First-principles data

At the r2SCAN+D3(BJ)-ATM level, Mg2CdZnO4 (I-42m, #121) shows a calculated band gap of 1.92 eV.
At the r2SCAN meta-GGA level, the (001) facet of PtCu8 (I4/mmm, #139) (3.6 Å film) (remark: doubtful) shows a DOS within ~0.2 eV of EF of 0.311 states/eV per atom.
According to DFT-LDA, a neutral Vac_Al center in Mg5PdAl (P4/mmm, #123) (56-atom cell) has a DOS within ~0.4 eV of EF of 0.368 states/eV per atom.
According to DFT (PBEsol), the (10-10) surface of LiRhSe2 (P-3m1) (16.3 Å film) has a work function Φ of 5.17 eV.
According to DFT (PBEsol), the (11-20) facet of Zr4Sb2AsP (P-3m1, #164) (7.7 Å film) has a surface formation energy of 1.64 J/m^2.
At the r2SCAN meta-GGA level, the (101) surface of BeCu2I4 (I-42m) (5.3 Å film) shows an electron affinity of 2.19 eV.
According to r2SCAN meta-GGA, a Lu_Pb center in lead diselenide (I4/mcm, #140) (12.5% Lu) has a unit-cell parameter a of 6.471 angstrom, a cell length c of 7.659 angstrom, an average distance from the dopant site to its 8 nearest neighbors of 2.981 angstrom and a volumetric strain based on volume per atom of -2.021 %.
According to r2SCAN meta-GGA, a Nb_Ta center in Ti3TaIn2C2 (P3m1, #156) (1 in 4) has a unit-cell parameter a of 3.126 angstrom, a cell length c of 14.27 angstrom, an average distance from the dopant site to its 3 nearest neighbors of 2.212 angstrom and a volumetric strain based on volume per atom of 0.130 %.
According to PET-OMat-S (machine-learned potential), Hf3TiMo8 (P-4m2, #115) has a bulk modulus B of 197 GPa.
At the DFT (PBEsol) level, La3CuO6 (Cmc2_1, #36) shows a calculated maximum gap around the Fermi energy of 3.140 eV and a calculated E_gap (HOMO-LUMO) of 0.134 eV.
At the r2SCAN+D3(BJ) level, the (100) facet of ScAl2Si (I-4m2, #119) (7.7 Å film) shows a surface formation energy of 1.59 J/m^2.
At the HSE06 hybrid DFT level, AlB2P2Sb (P3m1, #156) shows a bulk modulus B of 112 GPa.
At the AM05 level, Zn4Cd2SnO8 (I4/mmm, #139) (remark: doubtful: the cell and its end members may not have kept one structure) shows a formation energy referenced to the Fm-3m phases of Cd6SnO8 and Zn6SnO8 of 75.81 meV atom⁻¹.
According to SevenNet-l3i5 (machine-learned potential), the (010) facet of NiV2Se4 (C2/m, #12) (6.7 Å film) has a surface formation energy of 0.42 J/m^2.
According to MS1, BaMnP (P4/nmm, #129) has a DOS within ~0.2 eV of EF of 0.456 states/eV per atom, a DOS spin polarization near EF of -8.80 % and a max. atomic spin moment ms of 1.825 Bohr magnetons.
According to r2SCAN meta-GGA, the (110) facet of CaScHf2N4 (Imma, #74) (9.1 Å film) has a work function Φ of 1.97 eV.
According to SOGGA, the (110) facet of Hf6N5 (C2/m, #12) (13.7 Å film) (remark: doubtful: it includes the strain energy of another functional's geometry) has a surface formation energy of 2.65 J/m^2.
According to HSE06 hybrid DFT, a Cu_Sb center (5-fold site) in stibnite antimony trisulfide (1 in 16) has a calculated maximum gap around the Fermi energy of 0.838 eV, a calculated E_gap (HOMO-LUMO) of 0.333 eV, a total spin moment per cell of 2 Bohr magnetons and a max. atomic spin moment ms of 0.519 Bohr magnetons. Experimentally, undoped Sb2S3 (stibnite, Pnma) has a band gap of 1.72 eV.
At the DFT (PBEsol) level, VCu2Ni (I-4m2, #119) (remark: doubtful: it relaxed to a cell whose proportions differ from the given one's by over 8%) shows a net magnetization of 0.26 μ_B/atom.
According to BEEF-vdW, a Pb_Ag center in Ag2HgSnSe2Te2 (C2, #5) (1 in 8) (remark: doubtful: it includes the strain energy of another functional's geometry) has a substitution energy of -0.06 eV.
At the DFT (PBEsol) level, the (10-10) facet of Zr3Co2PdAl3 (P-62m, #189) (12.0 Å film) shows a DOS within ~0.2 eV of EF of 0.794 states/eV per atom.
At the BEEF-vdW level, a Nb_Ti center in TiRhZn (P-3m1, #164) (1 in 12) shows a DOS within ~0.4 eV of EF of 0.625 states/eV per atom.
At the DFT-LDA level, the (110) facet of Hg2CuTi-type Mn2CoGe (8.0 Å film) (remark: doubtful: it includes the strain energy of another functional's geometry) shows a surface formation energy of 2.70 J/m^2.
At the PBEsol+D3(BJ) level, Ca2CuF8 (C2/m, #12) shows a net magnetization of 0.00 μ_B/atom.
According to PET-OMat-S (machine-learned potential), a neutral Vac_Al center (11-fold site) in Ir3Al4 (R-3m, #166) (28-atom cell, Al-rich) has a defect formation enthalpy ΔHf of 3.62 eV.
At the MACE-MPA-0 (machine-learned potential) level, a neutral Vac_Sn center (site 1 of 2) in Cd3ZnSn2O8 (Pm, #6) (28-atom cell, from the pure elements) shows a defect formation enthalpy ΔHf of 10.07 eV.
According to DFT (PBEsol), Y10CdAg (I4/mmm, #139) has an average volume per atom of 28.7 A^3/atom.
According to DFT (PBEsol), the (10-11) facet of Mo6Cr7 (R-3m, #166) (8.2 Å film) has a surface formation energy of 3.41 J/m^2.
According to r2SCAN meta-GGA, a neutral Vac_Hf center in CrTiHfN3 (P3m1, #156) (24-atom cell) (remark: not the ground state) has an average nearest-neighbor outward relaxation at the defect site of 0.074 angstrom and a greatest distance moved by any host atom of 0.123 angstrom.
According to vdW-DF-C09, an Ag_Mg center in sodalite-type Mg4P6N12S (25% Ag) (remark: doubtful) has a total spin moment per cell of 0.002 Bohr magnetons and a max. atomic spin moment ms of 0.000 Bohr magnetons.
According to PBEsol+DMFT, Sc substituting for Hf in MgHfFe4 (F-43m) (1 in 4) has a maximum dynamically screened moment of a d shell in the paramagnetic state of 1.311 Bohr magnetons and a maximum equal-time d-shell moment of 2.149 Bohr magnetons.
According to r2SCAN+rVV10, a neutral As_In center (site 3 of 6) in In6AlAs6Sb (R3m, #160) (42-atom cell, from the pure elements) (remark: doubtful: it includes the strain energy of another functional's geometry) has a defect formation enthalpy ΔHf of 1.33 eV.